DFT (r2SCAN) predicts that the 11 O atoms (those within 4 Å of the defect) at interstitial H (charge -1; as H on metal; nearest metals Zn at 1.7 Å, Zn at 1.7 Å, Ga at 2.2 Å, In at 2.8 Å and In at 3.0 Å) in InGaZnO4 in the amorphous phase (remark: not checked against measurements; a learned potential made the glass; usually not the lowest form at this charge; without the cell's charged background, about 0.2 eV higher per unit of positive charge) has an average defect-induced change in the initial-state O 1s binding energy of the same atoms of -0.23 eV.